We ran r2SCAN+SOC on a neutral Ag-site vacancy (V_Ag) (site 2 of 3) in tetragonal Ca2Ag4Zn3Al in P-4m2 (30-atom cell) (remark: doubtful) and found that its mean density of states in a window of roughly ±0.4 eV centred on E_F is 0.403 states/eV per atom.

We ran MACE-MPA-0 (machine-learned potential) on a S dopant on a Se site (S_Se) in orthorhombic ordered PbSe0.5Te0.5 in Pmm2 (1 in 8) and found that its substitutional energy is 0.16 eV.

When trigonal CsCaSbBr6 in P312 is calculated with MACE-MPA-0 (machine-learned potential) (remark: without LO-TO splitting), the highest Γ-point phonon frequency is 213 1/cm.

When hexagonal ordered Sr0.5Ca0.5Pt4B in P6/mmm is calculated with HSE06 hybrid DFT, the formation energy is -0.77 eV atom⁻¹.

When the (010) orthorhombic RuPdGeSi surface in Pmn21 (11.3 Å film) is calculated with rev-vdW-DF2 (remark: doubtful), the work function Φ is 4.90 eV.

When Hg5S3Se2 in C2 is calculated with DFT (PBEsol), the shortest interatomic distance is 2.538 angstrom.

We ran DFT (PBEsol) on Ti4VPd3 in P4/mmm and found that its mean density of states in a window of roughly ±0.2 eV centred on E_F is 1.101 states/eV per atom, its shear modulus (VRH average) is 46.11 GPa, its Young's modulus E in the Hill approximation is 126.7 GPa, its C11 is 222.5 GPa, its C12 is 113.7 GPa and its C13 is 160.4 GPa.

We ran SevenNet-0 (machine-learned potential) on a Sn dopant on an In site (Sn_In) in tetragonal ordered In0.25Ga0.25Al0.5Sb in P-42m (1 in 6) and found that its substitutional energy is 0.11 eV.

We ran r2SCAN+D4 on Zn3SeTe2 in Cc and found that its formation energy is -0.63 eV atom⁻¹.

When Co5Sb4 in I4/m is calculated with SevenNet-l3i5 (machine-learned potential), the K_0 is 87 GPa.

When the (10-10) trigonal LiYbCu2P2 surface in P-3m1 (3.4 Å film) is calculated with DFT (PBEsol), the γ_surf is 1.68 J/m2.

We ran r2SCAN meta-GGA on the (001) surface of rock-salt YS in Fm-3m (16.4 Å film) and found that its γ_surf is 0.68 J/m2.

We ran r2SCAN+rVV10 on a sheet of monoclinic YGaI4 in C2/m (1 layer) and found that its EA is 3.89 eV.

When the (10-10) hexagonal HfNiGe surface in P63mc (10.5 Å film) is calculated with DFT (PBEsol), the work function Φ is 4.92 eV.

We ran DFT (PBEsol) on the (11-20) face of rhombohedral lead hafnate (PbHfO3) in R-3 (11.0 Å film) and found that its γ_surf is 0.77 J/m2.

When a neutral O self-interstitial (O_i) in monteponite (cadmium oxide) (32-atom cell) is calculated with DFT-LDA (remark: doubtful: the average over energy may be far from the value at the Fermi level itself, and can even change the other way), the mean density of states in a window of roughly ±0.4 eV centred on E_F is 0.269 states/eV per atom.